Computed values

* boron nitride (BN) in F-43m, cobalt replacing boron, 12.5% Co doping: PBEsol+DMFT largest lasting magnetic moment of any d shell in the paramagnetic regime 1.467 μ_B, instantaneous d-shell moment (maximum over sites) 1.983 μ_B
* Sb1 Sc2 Se1 in P-6m2, (11-20)-oriented surface, 5.9 Å slab: r²SCAN+SOC (remark: doubtful: it includes the strain energy of another functional's geometry) γ_surf 1.05 J/m^2
* La2Cu3MnGe4 in P-4m2, neutral Mn-on-Ge antisite (site 1 of 3), 30-atom cell, from the pure elements: r²SCAN+rVV10 formation energy 0.72 eV
* Mg1 Pd2 Ti1 in Cmmm: r²SCAN-L volume per atom 15.8 Å^3/atom
* Au1 Co1 Cu1 Sn3 in P-3m1: DFT (r2SCAN) near-Fermi-level density of states (DOS, window half-width ≈ 0.4 eV) 0.478 states/eV per atom
* B1 Se2 Ta2 in R-3m, isolated sheet, N = 3 layers: r²SCAN+D3(BJ) average nearest-neighbor distance 2.418 angstrom, distance between the outermost atomic planes 23.90 angstrom, mean spacing of neighbouring layers 9.001 angstrom
* Au1 Ba4 Sr1 in P21/m, (010)-oriented surface, 12.5 Å slab: r²SCAN+D3(BJ)-ATM γ_surf 0.40 J/m^2
* Sb6S2Se2Te5 in C2/m, sheet, 1 layer: r²SCAN+D3(BJ) ionization energy 5.18 eV